Calculated properties

compound  space group  system  method  remark  result  lab value
cubic dicalcium stannide  Fm3̄m  P_Sn, 1-in-8 replacement  HSE  doubtful: the k-mesh, or the interpolation on it, may be too coarse  calculated maximum gap around the Fermi energy 0.806 eV; net spin magnetization integrated over the cell 0.250 Bohr magnetons; maximum local spin moment 0.009 Bohr magnetons  undoped Ca2Sn (PbCl2 type, Pnma): band gap = 0.9 eV
BiCaO₃  R3  Te_Bi (site 1 of 2), 1-in-6 replacement  r²SCAN+D3(BJ)-ATM  -  calculated maximum gap around the Fermi energy 1.454 eV; calculated E_LUMO − E_HOMO 0.373 eV  -
HfS3  P21/m  Mg substituting for Hf, 25% Mg  vdW-DF3-opt2  doubtful: the cells may be in different spin or electronic states, so their differences needn't come from the stated change  calculated maximum gap around the Fermi energy 1.216 eV; calculated E_LUMO − E_HOMO 1.216 eV  undoped HfS3 (ZrSe3 type, P21/m): optical gap = 2.8 eV (optical absorption)
Ga₄HgSb₄Te  R3m  Bi_Sb (site 3 of 4), 1-in-16 replacement  HISS+SOC  -  calculated maximum gap around the Fermi energy 0.376 eV; calculated E_LUMO − E_HOMO 0.376 eV  -
Mg3BN3  P63/mmc  Se substituting for B, 12.5% Se  HSE  doubtful  calculated maximum gap around the Fermi energy 1.473 eV  -
InHgTlCl₆  P312  neutral Inᵢ, 27-site supercell  AM05  doubtful  calculated maximum gap around the Fermi energy 0.935 eV  -
Ga₃In₅Se₆S₂  P3m1  -  HSE06+D3(BJ)  -  calculated maximum gap around the Fermi energy 1.397 eV; calculated E_LUMO − E_HOMO 1.397 eV  -
trigonal Se  P3121  Ge substituting for Se, 3.7% Ge  HSE  -  calculated maximum gap around the Fermi energy 0.519 eV; calculated E_LUMO − E_HOMO 0.053 eV  undoped Se (grey (trigonal), P3121): band gap = 1.8 eV
Hf₄S₂Se₅Te  Pm  -  HSE06+D3(BJ)  -  calculated maximum gap around the Fermi energy 0.468 eV; calculated E_LUMO − E_HOMO 0.468 eV  -
ScAlN2  P2/m  Hg substituting for Al (site 1 of 3), 1 in 8  HSE  -  calculated maximum gap around the Fermi energy 1.595 eV; calculated E_LUMO − E_HOMO 0.000 eV  -
Sn₂CaS₄  Ama2  Bi_Sn (4-fold site), 12.5% Bi-doped  mTASK  -  calculated maximum gap around the Fermi energy 2.158 eV; calculated E_LUMO − E_HOMO 0.000 eV  -
Cd₃MgS₃Te  Cm  neutral v_S (site 4 of 6), 32-site supercell  r²SCAN  -  calculated maximum gap around the Fermi energy 1.281 eV; calculated E_LUMO − E_HOMO 1.281 eV  -
Al₂Ga₅InN₈  P4̄2m  Si_Ga (site 1 of 2), 1-in-10 replacement  r²SCAN  -  calculated maximum gap around the Fermi energy 2.307 eV; calculated E_LUMO − E_HOMO 0.000 eV  -
Ca₂SrTe₃  P3̄m1  -  r²SCAN  -  calculated maximum gap around the Fermi energy 2.009 eV; calculated E_LUMO − E_HOMO 2.009 eV  -
Zn₅CdMgO₇  R3m  neutral Cd_Zn (site 1 of 5), 42-site supercell  HLE16  -  calculated maximum gap around the Fermi energy 2.119 eV; calculated E_LUMO − E_HOMO 2.119 eV  -
B₂S₂O₉  -  atomically thin sheet  HSE  -  calculated maximum gap around the Fermi energy 9.059 eV; calculated E_LUMO − E_HOMO 9.059 eV  -